First-principles data

compound & symmetry & theory & density of states within about 0.2 eV of the Fermi energy [states/eV per atom] \\
\hline
AlBPSb & Pm & r2SCAN+rVV10 & 0.088 \\